formula & space group & theory & result \\
\hline
Ga$_{2}$CuPdY & I$\bar{4}$m2, tetragonal & r²SCAN & resistivity times mean free path along worst axis 11.2 ×10⁻¹⁶ Ω m² \\
Pt2AlSn4 & R-3m & r²SCAN & resistivity times mean free path along worst axis 31.2 ×10⁻¹⁶ Ω m² \\
BiCuBa & P$\bar{6}$m2, hexagonal & r2SCAN+rVV10 & resistivity times mean free path along worst axis 599 ×10⁻¹⁶ Ω m² \\
CoZr$_{2}$Hf & Pnma, orthorhombic & r²SCAN & resistivity times mean free path along worst axis 22.1 ×10⁻¹⁶ Ω m² \\
V2RhPd3 & Pmm2 & r²SCAN & resistivity times mean free path along worst axis 21.8 ×10⁻¹⁶ Ω m² \\
Nb2VMo8 & P1 & r²SCAN & resistivity times mean free path along worst axis 10.0 ×10⁻¹⁶ Ω m² \\
4H-CrBaO$_{3}$ & - & r2SCAN+U & resistivity times mean free path along worst axis 41.1 ×10⁻¹⁶ Ω m²; spin polarisation of current 100 % \\
Ru$_{2}$CoY$_{3}$ & P4/mmm, tetragonal & r²SCAN & resistivity times mean free path along worst axis 53.5 ×10⁻¹⁶ Ω m² \\